Task: estimate the result of a mean-field microkinetic model on rev-vdW-DF2 (worse than guessing on published processes) for thermal ALD of W on W(110) from W((CH3)3CN)2(N(CH3)2)2, then SiH4 (doses: 10 Pa for 2 s then 100 Pa for 10 s, with 5 s purges) (remark: this model missed its lab check; the model has no sink for the precursor's carbon, so any that stays limits growth; no growth of W, with solid SiC favoured; that may be false, as this functional puts deposition too far uphill).
Answer: net W growth per cycle (100 °C) 0.00 atoms/nm² and net W growth per cycle (200 °C) 0.00 atoms/nm²